Simulation summary

Crystal & Space group & System & Functional & Remark & Result \\
\hline
CsScS$_2$ & R$\bar{3}$m & neutral missing sulfur atom, 28-atom cell & DFT (r2SCAN) & - & mean outward shift of the defect site's first shell of neighbours 0.202 Å; largest shift of a host atom 0.203 Å \\
KCuSe & P6$_3$/mmc & phosphorus on the selenium site, 1 in 8 & PET-OMat-S (machine-learned potential) & - & substitution energy 1.18 eV \\
Zn$_2$Hg$_3$SeTe$_4$ & C2 & - & WC & doubtful: it includes the strain energy of another functional's geometry & energy of mixing from Zn5SeTe4 and Hg5SeTe4 in the I-4 structure 4.232 meV/atom \\
Ga$_4$Al$_2$PSb$_4$As & P1 & - & hybrid DFT (HSE06) & - & formation energy -0.31 eV/atom \\
Mg$_2$CdZn$_2$Se$_5$ & R3m & - & hybrid DFT (HSE06) & - & theoretical smallest direct gap 2.152 eV \\
Ir$_3$NiSi$_2$ & Pmc2$_1$ & - & DFT (r2SCAN) & - & density of states within about 0.4 eV of the Fermi level 0.547 states/eV per atom \\
(10$\bar{1}$0)-oriented Ta$_5$Mo surface & P$\bar{3}$m1 & 8.0 Å film & DFT (PBEsol) & - & surface energy 3.11 J/m2 \\
HfWO$_4$ & - & (100)-oriented slab, about 10 Å thick ({110} on the underlying tetragonal axes) & DFT (r2SCAN) & - & work function 4.87 eV \\